First-principles data

Within revTPSS, ScCoC2 (space group P4/nmm) is found to have an average DOS within approximately ±0.2 eV of the Fermi level of 0.171 states/eV per atom.

Pb2Te2Se (space group Cmcm) was studied in vdW-DF2, where its average DOS within approximately ±0.2 eV of the Fermi level equals 0.597 states/eV per atom.

BaCuTiH6 (space group F-43m) (using the SrCuTiH6 cell parameters) was studied in AM05, where its average DOS within approximately ±0.2 eV of the Fermi level equals 0.847 states/eV per atom, its spin polarization ratio near the Fermi energy equals 83.14 % and its highest spin moment of any atom equals 0.852 Bohr magnetons.

Within HSEsol, Sc5Sb4Se (space group I4/m) (using the Sc5Sb4Te cell parameters) is found to have an average DOS within approximately ±0.2 eV of the Fermi level of 0.211 states/eV per atom.

Hf2ZrCo (space group Cmc21) was studied in r2SCAN+rVV10, where its average DOS within approximately ±0.2 eV of the Fermi level equals 1.192 states/eV per atom.

Ag9Cu (space group C2/m) (+2% strain along the [001] axis, no transverse cell relaxation) was studied in r2SCAN meta-GGA, where its average DOS within approximately ±0.2 eV of the Fermi level equals 0.239 states/eV per atom, its strain energy E_s equals 3.020 meV per atom and its σ (uniaxial, tension positive) equals 2.825 GPa.

Co3CuN (space group Pm-3m) was studied in rSCAN, where its average DOS within approximately ±0.2 eV of the Fermi level equals 0.419 states/eV per atom, its spin polarization ratio near the Fermi energy equals -57.18 % and its highest spin moment of any atom equals 1.657 Bohr magnetons.

Within DFT-LDA, Ge3Se4 (space group C2/m) is found to have an average DOS within approximately ±0.2 eV of the Fermi level of 0.373 states/eV per atom.

TiTaNiCu2 (space group P4/nmm) was studied in r2SCAN+rVV10 (remark: doubtful), where its average DOS within approximately ±0.2 eV of the Fermi level equals 0.436 states/eV per atom.

Within WC, PdSn4 (space group Ccce) (+3% equibiaxial strain in (001)) (remark: doubtful) is found to have an average DOS within approximately ±0.2 eV of the Fermi level of 0.381 states/eV per atom.

Within DFT (PBEsol), Sc5Ni (space group C2/m) is found to have an average DOS within approximately ±0.2 eV of the Fermi level of 1.339 states/eV per atom.

Within TM, Pt3Se4 (space group R-3m) is found to have an average DOS within approximately ±0.2 eV of the Fermi level of 0.333 states/eV per atom.

Sr3Zn4Si2 (space group C2/m) (+0.75% equibiaxial strain in (001)) was studied in DFT-LDA, where its average DOS within approximately ±0.2 eV of the Fermi level equals 0.411 states/eV per atom, its strain energy E_s equals 1.024 meV per atom and its average in-plane stress (tensile positive) equals 0.924 GPa.

Within HSE06 hybrid DFT, Pd5Cu4 (space group I4/mmm) (+1% equibiaxial strain in (100)) is found to have an average DOS within approximately ±0.2 eV of the Fermi level of 0.328 states/eV per atom, a strain energy E_s of 1.946 meV per atom and an average in-plane stress (tensile positive) of 2.252 GPa.

Mn2Ni4PtPd (space group Pmmm) (+0.75% equibiaxial strain in (001)) was studied in DFT (PBEsol), where its average DOS within approximately ±0.2 eV of the Fermi level equals 1.013 states/eV per atom, its spin polarization ratio near the Fermi energy equals 12.34 %, its highest spin moment of any atom equals 3.356 Bohr magnetons, its strain energy E_s equals 0.985 meV per atom and its average in-plane stress (tensile positive) equals 1.885 GPa.

Within HSE06+D3(BJ), Te3As4 (space group R-3m) ((0001) in-plane biaxial strain of +2.4%, no out-of-plane cell relaxation) is found to have an average DOS within approximately ±0.2 eV of the Fermi level of 0.057 states/eV per atom.

Within r2SCAN meta-GGA, Hf2FeN (space group R3m) is found to have an average DOS within approximately ±0.2 eV of the Fermi level of 0.408 states/eV per atom, an average electron speed at the Fermi level of 2.832 10⁵ m/s, a spin polarization ratio near the Fermi energy of 22.48 % and a highest spin moment of any atom of 2.184 Bohr magnetons.

Within DFT-LDA, YHf4Ni5 (space group P4/mmm) is found to have an average DOS within approximately ±0.2 eV of the Fermi level of 0.851 states/eV per atom.

Co2RuNi2Al5 (space group P4mm) (-4.5% uniaxial strain along [001], other dimensions held) was studied in r2SCAN meta-GGA, where its average DOS within approximately ±0.2 eV of the Fermi level equals 0.316 states/eV per atom, its spin polarization ratio near the Fermi energy equals 13.70 % and its highest spin moment of any atom equals 0.618 Bohr magnetons.

BaBiF6 (space group R-3m) (at 8 GPa) was studied in PBEsol+D3, where its average DOS within approximately ±0.2 eV of the Fermi level equals 0.387 states/eV per atom.

Within HSE06 hybrid DFT, V3Mo3Si2 (space group R32) is found to have an average DOS within approximately ±0.2 eV of the Fermi level of 0.281 states/eV per atom.

PbFe2Cl6 (space group P-31m) was studied in DFT (PBEsol), where its average DOS within approximately ±0.2 eV of the Fermi level equals 1.047 states/eV per atom, its spin polarization ratio near the Fermi energy equals -100 % and its highest spin moment of any atom equals 3.469 Bohr magnetons.

δ-AuSn (space group P63/mmc) (-0.75% uniaxial strain along [0001]) was studied in r2SCAN meta-GGA, where its average DOS within approximately ±0.2 eV of the Fermi level equals 0.314 states/eV per atom and its average electron speed at the Fermi level equals 12.07 10⁵ m/s.

Within AM05, Hg2SnS2Te (space group P3m1) is found to have an average DOS within approximately ±0.2 eV of the Fermi level of 0.267 states/eV per atom.